Computed values

We ran r2SCAN+rVV10 on RhSiTe₃ [R3̄] (at 300 K) and found that its lattice thermal conductivity κ_L in the a direction is 22 W/(m K), its lattice thermal conductivity along the b axis is 22 W/(m K) and its c-axis lattice thermal conductivity is 1.5 W/(m K).
When CuFeCr₄Se₈ (copper iron chromium selenide) [F4̄3m] (at 300 K) is calculated with r2SCAN, the median MFP of heat-carrying phonons is 150 nm, the median group velocity of heat-carrying phonons is 2.4 km s⁻¹ and the τ_median of heat-conducting phonons is 36 ps.
We ran r2SCAN+rVV10 on TlCu(SeO₄)(OH) [P2₁/m] and found that its calculated direct gap E_g^dir is 1.60 eV and its calculated energy gap including spin-orbit interaction is 1.52 eV.
When thortveitite-type Tm₂Si₂O₇ (at 600 K) is calculated with r2SCAN, the frequency at 50% cumulative lattice thermal conductivity is 60 cm^-1 and the frequency at 90% cumulative lattice thermal conductivity is 331 cm^-1.